{"compound": "InGa3N4", "space_group": "Cm, #8", "method": "GFN1-xTB (tight binding)", "θ_D from elastic constants [K]": 382.5}
{"compound": "CrAlB3", "space_group": "Cm, #8", "system": "(001) biaxial strain, ε_∥ = -3%, ε_⊥ = 0", "method": "SCAN", "remark": "doubtful", "DOS near E_F (about ±0.2 eV) [states/eV per atom]": 0.142}
{"compound": "AgAl3", "space_group": "P4/mmm, #123", "method": "EAM (force field)", "wavenumber of the lowest-lying optical phonon at the Brillouin zone centre (negative if imaginary) [cm⁻¹]": 95.28}
{"compound": "PbSiCSn", "space_group": "P3m1, #156", "method": "rev-vdW-DF2", "a-axis lattice constant [Å]": 3.356, "c lattice constant [Å]": 26.51, "density [g cm⁻³]": 7.051, "⟨d_NN⟩ [Å]": 2.340}
{"compound": "Fe2CoNi", "space_group": "P4/mmm", "system": "+0.5% biaxial strain in the (001) plane", "method": "PBE", "a-axis lattice constant [Å]": 2.906, "density [g cm⁻³]": 8.234, "⟨d_NN⟩ [Å]": 2.467, "smallest first-neighbour distance of cobalt [Å]": 2.465, "maximum first-shell Co–neighbour separation r_max [Å]": 2.906, "lattice strain Δd/d_0 of the (001) planes [%]": -0.838}
{"compound": "W3ReS2Se6", "space_group": "Pm", "method": "GFN1-xTB (tight binding)", "wavenumber of the lowest-lying optical phonon at the Brillouin zone centre (negative if imaginary) [cm⁻¹]": 20.61}
{"compound": "CuCoNi2Al4", "space_group": "Pmmm", "system": "-2% uniaxial strain along [010]", "method": "PBE", "DOS near E_F (about ±0.2 eV) [states/eV per atom]": 0.476}
{"compound": "nickel(II) oxide", "space_group": "P4/nmm, #129", "method": "LDA", "DOS near E_F (about ±0.4 eV) [states/eV per atom]": 0.903}
{"compound": "CuAlMo2S8", "space_group": "P2, #3", "method": "r2SCAN", "formation enthalpy [eV/atom]": -0.49}
{"compound": "InGa2As3", "space_group": "I-4m2", "system": "+2.4% biaxial strain in the (001) plane", "method": "PBE+D3(BJ)", "remark": "without LO-TO splitting", "highest-frequency Γ mode without LO–TO splitting [cm⁻¹]": 246}
{"compound": "anti-litharge copper iodide", "method": "LDA", "wavenumber of the lowest-lying optical phonon at the Brillouin zone centre (negative if imaginary) [cm⁻¹]": 48.29}
{"compound": "L12 VPt3", "system": "with the lattice vectors of VZn3", "method": "PBE", "⟨d_NN⟩ [Å]": 2.707, "mean distance d_avg of the 12 nearest atoms from the Pt site [Å]": 2.707}